{"compound": "rhombohedral cuprous ferrite", "system": "gap: HSE06, wavelength: 589, thickness: 30", "method": "r2SCAN+U with independent particles and HSE06's gap", "α(589 nm) [per μm]": 17.13, "photovoltaic efficiency limit for an absorber thickness of 30 nm [%]": 11.4, "ε∞ (IPA)": 6.66}